* 6-layer stack of H-MoTe2 in AbA BcB CaC AbA BcB CaC stacking, sites lettered from the bottom, anions in capitals: r2SCAN+rVV10 (remark: not checked against measurements) VBM weight on layer 6 from the bottom 23 %, E_CBM(0.60 Γ→K) − E_vac (top side) -4.167 eV, proportion of the conduction-band-edge state localised in layer 1 from the bottom 29 %, proportion of the conduction-band-edge state localised in layer 2 from the bottom 40 %, proportion of the conduction-band-edge state localised in layer 3 from the bottom 22 %, proportion of the conduction-band-edge state localised in layer 4 from the bottom 7 %